[PBE0-D3(BJ)//ωB97X-D3(BJ)] dissociative electron capture by gaseous RuF₂(NH₂) to give RuF(NH₂)⁻ and atomic fluorine (remark: not checked against measurements; a ground state's spin is unsure): thermochemical threshold energy at 0 K = 2.44 eV
[HSE06-D3//r²SCAN+rVV10] W(NtBu)2(NMe2)2 adsorbed on bare Ge(100), with buckled dimers (p(2×2)), coverage 0.39 per nm², intact (remark: the same calculation in r2SCAN+rVV10 missed its lab check): adsorption energy (negative if bound) = -2.51 eV
[r²SCAN-D4//ωB97X-D3(BJ)] SiH₂I + HI abstraction channel of the gas-phase H + SiH₂I₂ reaction (remark: the same calculation in ωB97M-V missed its lab check on activation energies; the saddle lies below the separated products): activation enthalpy at 298 K (from separated reactants, doublet path) = -9.7 kJ/mol
[DD-PBE0 on HSE06 geometries] cubic In₂O₃, Cu-on-In substitution, charge 0, spin 1, on the In site with 6 O at a mean 2.18 Å, about S6 symmetry, nucleus: Cu with 6 O at 2.05 to 2.06 Å, part of the defect and with the most spin: net spin on the atom (in its Voronoi cell) = 1.019 electrons